With PBEsol on HSE06 geometries, we obtain for a defect pair of an aluminum atom occupying a silicon lattice site and a boron atom occupying a carbon lattice site in 4H-silicon carbide [P6₃mc] (4H polytype, charge -1, spin 1/2, on the hexagonal site of Si and the quasi-cubic site of C, about Cs symmetry, nucleus: C with 3 Si at 1.85 Å and 1 Al at 1.96 Å, 3.29 Å from the atom with the most spin) a carbon-13 contact hyperfine coupling of 6.39 MHz, an axial component b of the carbon-13 hyperfine tensor (A∥ = a + 2b) of 3.35 MHz and a net unpaired spin inside the atomic Voronoi polyhedron of 0.031 electrons.